Calculations on Eu replacing Sr (Eu_Sr) in Ag2CaSr2 (P4/mbm) (substitution level 1/12) with HISS yield an average DOS within approximately ±0.4 eV of the Fermi level of 0.569 states/eV per atom, a spin polarisation of the electronic states near the Fermi level of 2.16 %, a net magnetic moment of the simulation cell (spin only) of 7.851 μ_B and a largest local magnetic moment (spin contribution) of 7.070 μ_B. Calculations on Mn2Pd3Au6 (C2/m) with optPBE-vdW yield an average DOS within approximately ±0.4 eV of the Fermi level of 0.394 states/eV per atom, a spin polarisation of the electronic states near the Fermi level of -25.48 % and a largest local magnetic moment (spin contribution) of 3.904 μ_B. Calculations on a sheet of Mg3H4Si2O9 (P31m) (2 layers) with HSE06+D3 yield a cleavage energy of 0.96 J/m^2. With HSE06, we obtain for Al3AgTa2(10-10) surface (P63/mmc) (13.4 Å thick) a workfunction of 4.26 eV. With LDA, we obtain for CdI2-type ZrTe2 an average DOS within approximately ±0.4 eV of the Fermi level of 0.351 states/eV per atom. With HSE06, we obtain for Cd2Sr(110) surface (Imma) (4.3 Å thick) a γ_surf of 0.64 J/m^2. Calculations on NiFeTi4 (Cmmm) with PBEsol yield an average DOS within approximately ±0.2 eV of the Fermi level of 1.093 states/eV per atom, a G_VRH of 66.44 GPa, an aggregate Young's modulus Y (VRH) of 175.0 GPa, a νH of 0.317, an aggregate compressional wave velocity VP of 6.378 km/s and a shear sound speed (polycrystalline) of 3.300 km/s. With MS-PBEl, we obtain for Ag2CoRu (P-3m1) (remark: doubtful: it includes the strain energy of another functional's geometry) a formation energy per atom of 0.41 eV atom⁻¹. Calculations on NbSiSb(100) surface (P4/nmm) (3.6 Å thick) with AM05 yield an average DOS within approximately ±0.2 eV of the Fermi level of 1.151 states/eV per atom. Calculations on La2NSeF(110) surface (C2/m) (15.1 Å thick) with r2SCAN yield an electron affinity (EA) of 2.02 eV. Calculations on InTeI (C2/m) with r2SCANh yield a calculated largest energy gap near the Fermi level of 1.942 eV and a calculated E_LUMO − E_HOMO of 1.942 eV. Calculations on Cu5Pt4Ge (P-1) with r2SCAN yield a lattice parameter along the a axis of 4.452 Å, a b-axis lattice constant of 5.294 Å, a lattice parameter c of 6.121 Å, a theoretical density of 14.56 g cm⁻³, a mean NN distance of 2.538 Å and a shortest interatomic distance of 2.493 Å. With MACE-MPA-0 (machine-learned potential), we obtain for Ir8Ru2Fe (Cm) (remark: not the ground state) a K0 of 381 GPa. With TM, we obtain for OsOBrCl (C2/c) an average DOS within approximately ±0.4 eV of the Fermi level of 0.260 states/eV per atom. With r2SCAN+rVV10, we obtain for Y3Te2S2 (C2/m) an average DOS within approximately ±0.2 eV of the Fermi level of 0.255 states/eV per atom. With HISS, we obtain for perovskite CrInO3(001) surface (10.3 Å thick) (remark: not the ground state) a largest local magnetic moment (spin contribution) of 2.608 μ_B. With r2SCAN+SOC, we obtain for the (10-10) surface of ZrNb2CN2 (P-3m1) (5.5 Å film) a workfunction of 4.16 eV. With LDA, we obtain for a free-standing 2D crystal of ordered InSe0.5S0.5 (remark: doubtful: it includes the strain energy of another functional's geometry) a mixing enthalpy ΔH_mix with respect to InSe and InS in the same 2D structure of 1.901 meV/atom. Calculations on Cu replacing Ni (Cu_Ni) in NiPt2Y3 (P4/mmm) (25% Cu doping) with HISS (remark: doubtful: the k-mesh, or the interpolation on it, may be too coarse) yield an average DOS within approximately ±0.4 eV of the Fermi level of 0.500 states/eV per atom. Calculations on InBiSb2Ga2Te9 (Cm) with rev-vdW-DF2 yield a mean atomic volume of 30.9 Å³/atom. Calculations on Zn replacing Ga (Zn_Ga) (site 1 of 3) in Ga5InP4As2 (C222) (substitution level 1/10) with TM (remark: doubtful: it includes the strain energy of another functional's geometry) yield a substitutional energy of 0.91 eV. Calculations on Zn6Ag5Au (Cmmm) with PET-OMat-S (machine-learned potential) yield a G_VRH of 19.37 GPa, an aggregate Young's modulus Y (VRH) of 54.14 GPa, a νH of 0.398, an aggregate compressional wave velocity VP of 3.433 km/s, a shear sound speed (polycrystalline) of 1.415 km/s and a θD^el of 188.7 K. With HSE06, we obtain for Al5Cu4Rh(110) surface (P4/m) (4.6 Å thick) an average DOS within approximately ±0.2 eV of the Fermi level of 0.377 states/eV per atom. With MS0, we obtain for Co replacing Fe (Co_Fe) (site 4 of 5) in NiFe5Mn (R3m) (20% Co doping) an average DOS within approximately ±0.4 eV of the Fermi level of 0.843 states/eV per atom, a spin polarisation of the electronic states near the Fermi level of -56.06 %, a net magnetic moment of the simulation cell (spin only) of 17.14 μ_B and a largest local magnetic moment (spin contribution) of 3.332 μ_B. With PBEsol, we obtain for Er replacing Nb (Er_Nb) in hexagonal NbB2 (substitution level 1/8) a lattice parameter along the a axis of 3.106 Å, a lattice parameter c of 3.324 Å, an average nearest-neighbor distance at the 12-coordinate dopant site of 2.461 Å and a volume change per atom of 1.725 %. With PBEsol, we obtain for BiScS3 (P21/m) a shear sound speed (polycrystalline) of 1.932 km/s and a θD^el of 219.8 K. Calculations on Zr5Se7O (R3m) with PBEsol yield a mean atomic volume of 22.5 Å³/atom. With SG4, we obtain for a (100) slab of WB (with a thickness of about 10 Å) a workfunction of 4.70 eV. Calculations on AlCuMg2 (P63/mmc) with HSEsol yield an average DOS within approximately ±0.2 eV of the Fermi level of 0.230 states/eV per atom. Calculations on Ga replacing Ge (Ga_Ge) in clinopyroxene CoGeO3 (substitution level 1/8) with r2SCAN+rVV10 yield a substitutional energy of -0.51 eV. Calculations on As replacing Ge (As_Ge) in PtPdGe (P63mc) (substitution level 1/12) with r2SCAN yield an average DOS within approximately ±0.4 eV of the Fermi level of 0.329 states/eV per atom. With HSE06, we obtain for a neutral K-on-Na antisite in KNaMg2P2 (P4mm) (24-atom cell) a calculated largest energy gap near the Fermi level of 2.243 eV and a calculated E_LUMO − E_HOMO of 2.243 eV.